{"compound": "pseudomorphic Fe on monolayer h-BN", "method": "r²SCAN+rVV10", "min(ε1, ε2) of the film vs its own bcc (110), tensile positive [%]": -12.4, "ε1 relative to its own bcc (110) (principal misfit strains ε1 ≥ ε2, tension positive) [%]": 7.2, "epitaxial strain relative to fcc (111) at the same volume per atom (positive = tensile) [%]": -1.7}
{"compound": "pseudomorphic Nb overlayer on bare TiN(111)-Ti", "method": "r²SCAN+rVV10", "min(ε1, ε2) of the film vs its own bcc (110), tensile positive [%]": -9.3, "ε1 relative to its own bcc (110) (principal misfit strains ε1 ≥ ε2, tension positive) [%]": 11.1, "epitaxial strain relative to fcc (111) at the same volume per atom (positive = tensile) [%]": 1.8}
{"compound": "pseudomorphic Nb on monolayer MoS2", "method": "r²SCAN+rVV10", "min(ε1, ε2) of the film vs its own bcc (110), tensile positive [%]": -3.7, "ε1 relative to its own bcc (110) (principal misfit strains ε1 ≥ ε2, tension positive) [%]": 18.0, "epitaxial strain relative to fcc (111) at the same volume per atom (positive = tensile) [%]": 8.1}
{"compound": "pseudomorphic Fe/Ru(0001)", "method": "r²SCAN+rVV10", "min(ε1, ε2) of the film vs its own bcc (110), tensile positive [%]": -5.5, "ε1 relative to its own bcc (110) (principal misfit strains ε1 ≥ ε2, tension positive) [%]": 15.7, "epitaxial strain relative to fcc (111) at the same volume per atom (positive = tensile) [%]": 6.0}
{"compound": "pseudomorphic Cu/V(110)", "method": "r²SCAN+rVV10", "lower principal misfit strain (positive if stretched) (against its own fcc (111)) [%]": -3.5, "higher principal misfit strain (positive if stretched) (against its own fcc (111)) [%]": 18.2, "in-plane misfit strain with respect to bcc (110) of the same atomic volume (positive in tension) [%]": 5.3}
{"compound": "coherent Mo film on TiN(111) whose next N plane is entirely O", "method": "r²SCAN+rVV10", "min(ε1, ε2) of the film vs its own bcc (110), tensile positive [%]": -5.0, "ε1 relative to its own bcc (110) (principal misfit strains ε1 ≥ ε2, tension positive) [%]": 16.4, "epitaxial strain relative to fcc (111) at the same volume per atom (positive = tensile) [%]": 6.7}
{"compound": "pseudomorphic V/Rh(111)", "method": "r²SCAN+rVV10", "min(ε1, ε2) of the film vs its own bcc (110), tensile positive [%]": -10.0, "ε1 relative to its own bcc (110) (principal misfit strains ε1 ≥ ε2, tension positive) [%]": 10.3, "epitaxial strain relative to fcc (111) at the same volume per atom (positive = tensile) [%]": 1.1}
{"compound": "pseudomorphic Nb/Ag(111)", "method": "r²SCAN+rVV10", "min(ε1, ε2) of the film vs its own bcc (110), tensile positive [%]": -12.5, "ε1 relative to its own bcc (110) (principal misfit strains ε1 ≥ ε2, tension positive) [%]": 7.2, "epitaxial strain relative to fcc (111) at the same volume per atom (positive = tensile) [%]": -1.8}